A-type lanthanum oxide, Al atom occupying a La lattice site (AlLa), charge +1, spin 1/2, about Cs symmetry, nucleus: La with 7 O at 2.35 to 2.77 Å, 4.98 Å from the atom with the most spin, mean of 2 alike by DFT-HSE06 (remark: the isotropic part lacks core polarization) => principal ¹³⁹La hyperfine coupling of smallest magnitude 1.15 MHz, intermediate-magnitude principal value of the ¹³⁹La hyperfine tensor 1.28 MHz, ¹³⁹La A-tensor principal component (largest in magnitude) 2.99 MHz